Computed values

HSE06 on r2SCAN geometries predicts that a Zn atom (with a share of the trapped electrons; neighbours O at 2.02, 2.03 and 2.11 Å; nearest metal Zn at 2.51 Å; 1.54 Å from the defect) at an O vacancy (charge 0; the missing O was bonded to 1 Ga and 3 Zn; nearest metals Zn at 1.5 Å, Zn at 1.6 Å, Zn at 1.6 Å, Ga at 2.6 Å and Zn at 3.2 Å) in a-GaZnO (Ga:Zn = 1:5) (remark: such values missed their lab check; a learned potential made the glass) has a ⁶⁷Zn quadrupole coupling C_Q (eQV_zz/h) of -11.1 MHz and an EFG asymmetry parameter η of 0.64.
HSE06 on r2SCAN geometries predicts that an In atom (bonded to 5 O; 3.81 Å from the defect) at an O vacancy holding one H (charge +1; as H on metal; the missing O was bonded to 1 In and 3 Zn; nearest metals Zn at 1.8 Å, Zn at 1.8 Å, Zn at 2.0 Å, In at 2.4 Å and Ga at 3.6 Å) in amorphous In-Ga-Zn oxide (In:Ga:Zn = 1:1:4) (remark: such values missed their lab check, which had only other elements; a learned potential made the glass) has a ¹¹⁵In quadrupolar coupling constant C_Q of 246 MHz.
HSE06 ΔSCF on r2SCAN+rVV10 geometries gives a surface O atom (bonded to 2 H and Zn; donating an H bond to O; 0.6 Å above the adsorbate-free surface's top heavy atom) beside intact adsorbed acetylacetone (enol) on hydroxylated (0001) slab of wurtzite ZnO (bridging OH: 5.6 nm⁻²) (θ = 0.92 nm⁻²) (remark: the slab has an unscreened polarization field; the slab's own field lowers the top's lines by roughly 0.2 eV against the substrate's; at best metastable, as a reacted form is lower; a bond of the surface opens) an O 1s core-level binding energy (CLBE, from the surface's pre-adsorption vacuum level, aligned to one measured peak) of 536.43 eV and an O 1s chemical shift referenced to the substrate's own O 1s line of 3.31 eV.
harmonic transition-state theory on r2SCAN+rVV10//rev-vdW-DF2 gives CH₃Br* → CH₃* + Br* on Si-terminated HfSi(210) (b < c < a) (remark: the same calculation in rev-vdW-DF2 missed its lab check on barriers) a log10 of the forward rate constant in s⁻¹ at 200 °C of 5.4, a log10 of the forward rate constant in s⁻¹ at 300 °C of 6.7, a log10 of the forward rate constant in s⁻¹ at 400 °C of 7.6, a 300 °C reverse rate constant per site at unit coverages, log10(k/s⁻¹) of -4.5 and a log10 of the probability of reaction per surface impingement from the gas at 300 °C of -0.9.
HSE predicts that C_As-Ga_As in cubic gallium arsenide (net charge 0, electron spin 1/2, roughly Cs local symmetry) (remark: probably depends on the cell's size) has a total arsenic spin population of 0.40 electrons, a total carbon spin population of 0.00 electrons and a total gallium spin population of 0.60 electrons.
r2SCAN+rVV10 predicts that HCOOH adsorbed on Ge(100)-(2×1), with one OH and one H on each dimer, and every OH on the same side of the row (coverage 0.78 per nm², intact) has a shortest hydrogen bond (O-H···O), adsorbate H to acceptor of 1.54 angstrom, a largest change in d(O–H) from the free to the adsorbed molecule of 0.054 angstrom, a largest change in d(C–O) from the free to the adsorbed molecule of -0.040 angstrom and a largest change in d(C–H) from the free to the adsorbed molecule of 0.001 angstrom.
HSE predicts that N_O-S_O in alpha-quartz silica in P3₂21 (charge 0, spin 1/2, about C1 symmetry, nucleus: Si with 3 O at 1.61 to 1.62 Å and 1 N at 1.69 Å, 1.69 Å from the atom with the most spin) has a Voronoi atomic spin population ρ of 0.008 electrons, a s-orbital spin population in the atom's PAW sphere of -0.004 electrons, a local p-channel spin population (PAW-sphere projection) of -0.005 electrons and a Nd↑ − Nd↓ in the atom's PAW sphere of 0.008 electrons.
HSE06 ΔSCF on r2SCAN+rVV10 geometries predicts that an O atom (bonded to C, and to Hf of the surface) of intact adsorbed Mo(CO)6 on hydroxylated monoclinic HfO2(-111), with 2.3 terminal OH, 2.3 bridging OH and 2.3 H2O per nm² (coverage 0.76 per nm²) (remark: its lab check passed, but had no case like this) has an O 1s core-level binding energy (CLBE, from the surface's pre-adsorption vacuum level, aligned to one measured peak) of 539.29 eV and an O 1s chemical shift referenced to the substrate's own O 1s line of 4.57 eV.
optB86b-vdW on r2SCAN geometries predicts that the Fe_Si defect in tungsten disilicide in I4/mmm (remark: not checked against measurements; may not be converged with the cell's size) has a defect formation energy of dissolved Fe, chemical potentials fixed by bulk Fe and bulk Si of 1.70 eV.
r²SCAN predicts that lanthanum on the platinum sublattice at the γus configuration for (111) slip by 1/6[11-2] in platinum in Fm-3m has a lanthanum Bader net charge at the nearest site to the fault plane of 1.50 e, a nearest-neighbor distance of La on the site nearest the fault plane of 2.849 angstrom, a Bader charge of La far from the fault of 1.48 e, a La nearest-neighbour distance far from the fault plane of 2.847 angstrom and a defect relaxation volume away from the fault, in the bulk-like region of 13.1 Å3.
DD-PBE0 on HSE06 geometries predicts that C_P-C_P in ZB indium phosphide (charge +1, spin 1/2, about Cs symmetry, nucleus: P with 4 In at 2.54 to 2.60 Å, 2.56 Å from the atom with the most spin, mean of 2 alike) (remark: this charge is never the stable one; the isotropic part lacks core polarization) has an isotropic component of the phosphorus-31 hyperfine tensor of 65.2 MHz and a dipolar ³¹P hyperfine coupling T (A∥ = A_iso + 2T) of 15.1 MHz.
ωB97X-D3(BJ) predicts that the ReCl₅ + H₂O₂ → Re(OOH)Cl₄ + HCl TS (protolysis, gas phase) (triplet channel) has an imaginary frequency magnitude of 940 cm⁻¹, a Hirshfeld group charge Q of the atoms originating from the first reactant of -0.03 e and a net unpaired spin population on the atoms from the first reactant of 1.98.